Calculated properties

Calculations on polar orthorhombic (Pca21) HfO2 with Te on 3.12% of the cation sites (stress-free, one quasi-random Hf31TeO64 cell) with PBEsol (remark: not checked against measurements) yield a direction-averaged optical permittivity of 5.23.
Calculations on tetragonal P42/nmc ZrO2 with C substituting 6.25% of the cations (zero pressure, one Zr30C2O64 SQS) with HSE06 (remark: not checked against measurements; the tetragonal cell is distorted, and is tetragonal only on average) yield a direction-averaged optical permittivity of 4.55.
Calculations on tetragonal (P42/nmc) ZrO2 with La on 12.5% of the cation sites and compensating vacancies on 3.12% of the O sites (clamped to the polar phase's (111) plane at 0% biaxial strain, in its own lowest orientation, one quasi-random Zr28La4O62 cell) with r²SCAN+rVV10 (remark: not checked against measurements; the tetragonal cell is distorted, and is tetragonal only on average) yield a direction-averaged optical permittivity of 5.00.
Calculations on monoclinic (P21/c) ZrO2 with Y on 3.12% of cation sites and F on 1.56% of anion sites (zero pressure, one Zr31YO63F SQS) with HSE06 (remark: not checked against measurements) yield a direction-averaged optical permittivity of 4.46.